NbPtLaO6 (space group P-1) by r2SCAN -> V/N 12.7 A^3/atom
SnCoPrH2 (space group P63/mmc) by r2SCAN -> formation enthalpy -0.46 eV/atom
Ti4As3 (space group I-43d) by r2SCAN -> theoretical density 6.15 g/cm3, ΔE vs. competing phases 39 meV per atom, E_coh per atom 4.90 eV/atom, DOS at the Fermi level 0.84 per eV per atom
MgGe2As2 (space group I41/amd) by r2SCAN -> magnetic moment 0.00 μ_B/atom
ZrSnGe (space group C2/m) by PBEsol -> V/N 20.6 A^3/atom
MoNb7Ti2Te12S4 (space group P-6m2) by r2SCAN -> theoretical density 6.40 g/cm3, ΔE vs. competing phases 55 meV per atom, E_coh per atom 4.56 eV/atom, DOS at the Fermi level 0.22 per eV per atom
MnMo9W2C6 (space group Cm) by r2SCAN -> maximum local magnetic moment 3.05 Bohr magnetons, saturation magnetic polarisation Js 0.00 T, magnitude of the spin polarization at the Fermi level 0.00 %, ferromagnetic stabilization energy relative to the lowest competing magnetic order -6 meV per magnetic atom
MgAu (space group I41/amd), (114) surface by r2SCAN -> surface energy 0.86 J m⁻²
ScCo2Sr2N3 (space group Pmc21) by r2SCAN -> calculated smallest direct band-gap energy Eg,dir 0.36 eV
HfCuCsS3(100) surface (space group Pnma) by r2SCAN -> surface energy 0.29 J m⁻²
Ga4FeNaO8 (space group Pm), transition: Néel by HSE06 fit to orders -> paramagnetic Curie temperature θp by energy-mapping analysis with HSE06 -600 K
ferroferric oxide (space group Cmcm) by r2SCAN+U -> magnetic moment 0.00 μ_B/atom; vs measured: Fe3O4 (magnetite, Fd-3m): saturation moment per atom 0.586 μB (0 K)
Al3B (space group P-3) by r2SCAN -> theoretical density 2.73 g/cm3, ΔE vs. competing phases 137 meV per atom, E_coh per atom 4.13 eV/atom, DOS at the Fermi level 0.29 per eV per atom
monoclinic sodium nickelate by r2SCAN+U -> magnetic moment 0.00 μ_B/atom
Cr3Fe5Ni3CuO16 (space group Cm) by r2SCAN -> formation enthalpy -1.75 eV/atom
SnAu2Cs2(103) surface (space group I41/amd) by r2SCAN (remark: perhaps lowered by a distortion) -> surface energy 0.25 J m⁻²